First-principles data

MoCo4 (C2/m) / r2SCAN+rVV10 / magnetization M 1.11 μB per atom